Computed values

When Al5P4As (space group I-4m2, No. 119) (-3.6% uniaxial strain along [100]) is calculated with SCAN, the calculated direct band gap is 1.699 eV.
We ran BEEF-vdW on ScTaO4 (space group C2/m, No. 12) and found that its E_form is -3.24 eV per atom.
We ran HSE on Hg3ZnS2Se2 (space group Cmm2) and found that its calculated electronic band gap is 0.64 eV.
When LiMgSc2Pt2 (space group P-1, No. 2) is calculated with LDA (remark: doubtful: it includes the strain energy of another functional's geometry), the enthalpy of mixing ΔH_mix from the Cmcm end members MgScPt and LiScPt is -2.369 meV per atom.
When NaScTe2 (space group R-3m, No. 166) is calculated with r2SCAN+rVV10 (remark: doubtful: it includes the strain energy of another functional's geometry), the E_form is -1.42 eV per atom.
We ran GGA-PBEsol on Mg6GeO8 (space group Fm-3m, No. 225) (at 6 GPa) (remark: without LO-TO splitting) and found that its highest-frequency Γ mode without LO–TO splitting is 615 1/cm.
We ran PET-OMat-S (machine-learned potential) on Pt4Al3GaGe4 (space group P-43m, No. 215) and found that its mean atomic volume is 18.0 Å3/atom.
We ran r²SCAN on MnAu2Ga (space group Fm-3m) (-1.2% uniaxial strain along [110]) and found that its net magnetic moment μ is 1.04 Bohr magnetons per atom.